Calculated properties

compound	case	theory	remark	vertical transition energy for radiative electron capture, initial charge state +1 [eV]	vertical optical ionization energy, hole to the valence band, initial charge state +1 [eV]
alpha-quartz GeO2	N atom occupying an O lattice site, N↑ − N↓ equivalent to 2 μB at q = +1 and 1 μB at q = 0	DFT (r2SCAN)	the same atoms are lower as another defect; such energies were too low in their lab check	2.07	2.15